Simulation summary

Compound	Space group	Method	Remark	Result
tetragonal MoFe2Si	#123	r²SCAN	-	Drude plasma frequency 3.64 eV; √⟨v_F²⟩ 5.04 ×10⁵ m/s; bulk resistivity × electron mean free path 19.2 ×10⁻¹⁶ Ω m²; minimum plasma energy ħω_p 2.78 eV; highest plasma frequency ωp in any direction 4.00 eV; ρ × λ (best axis) 16.0 ×10⁻¹⁶ Ω m²
monoclinic NpScNa2Te4	#10	r2SCAN+rVV10	-	E_form -1.36 eV atom⁻¹
orthorhombic AlCa11P9	#45	HSE06	-	theoretical electronic band gap 2.20 eV
orthorhombic Al2Cu3Ba	#63	r²SCAN	-	density of states at the Fermi level 0.46 per eV per atom
rhombohedral ZnIr3Sc4	#166	r²SCAN	-	number of electrons in occupied 3d states per Sc atom 1.9; centroid of the occupied Sc 3d PDOS (EF = 0) -2.56 eV; number of electrons in occupied 5d states per Ir atom 8.1; centroid of the occupied Ir 5d PDOS (EF = 0) -2.91 eV; number of electrons in occupied 3d states per Zn atom 9.9; centroid of the occupied Zn 3d PDOS (EF = 0) -7.53 eV
tetragonal Al4ZnPt3La2	#115	r²SCAN	-	elastic modulus c11 150 GPa; elastic modulus c12 87.3 GPa; elastic modulus c13 100 GPa; elastic modulus c33 151 GPa; elastic modulus c44 35.3 GPa; elastic modulus c66 11.6 GPa
Sr2IrIn3	P63/mmc	r²SCAN	-	unscreened Drude ħω_p 3.40 eV; lowest of the three principal unscreened plasma energies 2.79 eV; energy of the lowest plasmon mode 11.80 eV; solar-weighted absorptance of an optically thick sample 46 %; fraction of daylight transmitted by a 10-nm-thick film 24 %; hyperbolic window width 0.00 eV
Cu3ZnAl2	Imma	r²SCAN	-	Cu–Al nearest-neighbor distance 2.54 Å; Cu–Zn nearest-neighbor distance 2.55 Å
tetragonal Rh2PrB2C	#139	r²SCAN	-	Vzz(Rh) 12.5 ×10²¹ V/m²; asymmetry parameter η of the Rh EFG tensor 0.00; Vzz(B) -1.49 ×10²¹ V/m²; asymmetry parameter η of the B EFG tensor 0.00; abs(CQ) for B 1.46 MHz; highest ν_NQR(B) 0.731 MHz
tetragonal Pt3TcLa2Si4	#115	r²SCAN	-	density of states at the Fermi level 0.33 per eV per atom
orthorhombic Ce2NaRbS4	#74	r2SCAN+rVV10 shifted to the HSE06 gap	-	theoretical onset energy in excess of the band gap Eg 0.15 eV; optical absorption edge at 10 μm⁻¹ (direct transitions only) 5.12 eV; absorption coefficient at 589 nm from direct transitions 0.00 per μm; theoretical maximum power conversion efficiency of a 0.5 μm thick solar cell from direct absorption 9.0 %
tetragonal GaIr2Ti2Li2Si	#115	r²SCAN	-	E_form -0.81 eV atom⁻¹
monoclinic Cu3GeSe3S	#8	r²SCAN	-	shear modulus of elasticity 27.8 GPa; modulus of elasticity in tension 74.2 GPa; lateral contraction ratio ν 0.34; theoretical density 5.46 g/cm³; inverse volume compressibility 75.3 GPa; AU 0.92
tetragonal PdLa5Se4	#139	r2SCAN+rVV10	metallic, and in good metals electrons carry most of the heat	K/μ 2.24; speed of longitudinal sound waves 4.21 km/s; transverse acoustic velocity 2.22 km/s; Debye sound velocity vD 2.49 km/s; θD 243 K; minimum phonon thermal conductivity 0.52 W/(m·K)
orthorhombic Zn3Mg8Ba3	#71	r²SCAN	-	average Bader volume of Ba 32.5 Å^3; average Bader volume of Mg 21.7 Å^3; average Bader volume of Zn 45.5 Å^3
tetragonal MoBaO3	#123	r2SCAN+U	metallic, and in good metals electrons carry most of the heat	K/μ 1.80; speed of longitudinal sound waves 6.67 km/s; transverse acoustic velocity 3.77 km/s; Debye sound velocity vD 4.19 km/s; θD 523 K; minimum phonon thermal conductivity 1.4 W/(m·K)